Simulation summary

1. Mg2LaZn2Sn2, thin film exposing the (11-20) face, film thickness ~9 Å, plane indexed on the ordered lattice, In replacing the outermost Mg atoms: HSE06 computed band gap 0.00 eV
2. orthorhombic Cu6Zn5Al (Cmmm), (010)-oriented surface, t_film = 18.9 Å: PBEsol surface energy 1.41 J/m²
3. hexagonal SrNi3Si2 (P6_3/mmc), neutral interstitial B atom (B_{i}), 36-atom simulation cell: r2SCAN+rVV10 density of states within about 0.4 eV of the Fermi level 0.462 states/eV per atom
4. Hf2PdCu (P4/mmm): PBEsol density of states within about 0.4 eV of the Fermi level 0.896 states/eV per atom
5. Au4Cu3 (I4/mmm): r²SCAN volume 15.0 Å³ per atom
6. trigonal Ti2AgAl3 (P3m1), (11-20)-oriented surface, t_film = 4.4 Å: HSE12s work function 3.94 eV
7. rhombohedral Ba2PtCu (R3m): vdW-DF3-opt2 (remark: doubtful: it includes the strain energy of another functional's geometry) formation energy -0.44 eV per atom
8. rhombohedral NaLi4NBr2 (R-3m), (11-20)-oriented surface, t_film = 9.5 Å: MGGAC computed smallest direct gap 2.289 eV
9. Na4Lu4Se5S3 (Cm): HSE06 density 5.598 g/cm³, mean distance to the nearest neighbour 2.800 Å, lattice constant a 13.86 Å, lattice constant b 8.005 Å, lattice constant c 8.271 Å, β of the conventional cell 124.0 °
10. Au2Cu2Sn3Bi (P3m1): PBEsol bulk modulus 89 GPa
11. MgCd2Hg2S5 (Imm2), neutral Cd vacancy (site 2 of 2), 30-atom cell: HSE03 (remark: doubtful: the moment doesn't fit the electron count, so bands are partly filled on this k-mesh) computed widest gap near the Fermi level 1.339 eV, computed gap between filled and empty levels 0.000 eV, net spin moment of the cell 1 μB, largest spin moment on one atom 0.257 μB
12. orthorhombic Y4CS2 (Cmmm): r²SCAN lattice constant a 7.732 Å, lattice constant b 10.85 Å, lattice constant c 3.785 Å, density 4.514 g/cm³, mean distance to the nearest neighbour 2.569 Å, mean distance from S to its 6 nearest neighbours 2.717 Å